HoLaCo10 [Imm2, no. 44] was studied in PBE, where its lattice constant a equals 7.867 Å, its lattice constant b equals 8.576 Å and its lattice constant c equals 5.012 Å.

Li2CoTiO4 [P-1, no. 2] was studied in PBE, where its net moment equals 0.38 μB per atom.

Within r2SCAN, TiTaSi2 [P-6m2, no. 187] is found to have a volume of 15.3 Å³ per atom.

Within r2SCAN, NaLiFe2F7 [Imma, no. 74] is found to have a theoretical gap between filled and empty bands at the mesh's k-points, which can be wider than the band gap (0 if under 0.1 eV) of 0.00 eV.

Within PBE, Sn4O5 [I4/m] is found to have a volume of 16.7 Å³ per atom.

TiSi3Ge4 [P-43m, no. 215] was studied in HSEsol, where its theoretical smallest direct gap equals 1.336 eV.

Within revPBE, Sr2CoMnO5 [P4/mmm, no. 123] ([001] axis strained uniaxially by +1.2%) is found to have a net moment of 0.67 μB per atom.

Ba2ZrTiO6 [P4mm, no. 99] was studied in PBE (remark: doubtful), where its hole mass (harmonic mean over directions) equals 1.226 m_e.

Co3Pt2Cu3 [P4mm, no. 99] (shear strain of +3.6% between the [001] and [110] directions) was studied in PBEsol, where its net moment equals 0.72 μB per atom.

Sn2GeSiO8 [Cmmm] (+0.75% uniaxial strain along [010]) was studied in LDA, where its theoretical band gap equals 1.11 eV.

ZnSnO2 [P4mm, no. 99] was studied in rev-vdW-DF2, where its volume equals 17.3 Å³ per atom.

tantalum diarsenide [I4/mmm, no. 139] was studied in MACE-MPA-0 (machine-learned potential), where its volume equals 17.0 Å³ per atom.